Calculated properties

second TS in the aqueous Cd-Te bond-breaking reaction between H3PO4 and the Cd(OH)(H2O)2-TeH cluster model of CdTe, 3 further explicit waters, etchant at 1 mol/L, a path on which the metal first binds the new group; at this point: Cd-O forms and Cd-Te breaks by ωB97M-V/SMD//B3LYP-D4 → Wiberg bond index of the Cd–Te bond to the leaving group 0.09, IAO net charge q(Cd) of the central atom 1.56 e, partial charge on the leaving tellurium from intrinsic atomic orbital analysis -0.71 e, Cd-O WBO (bond being formed) 0.10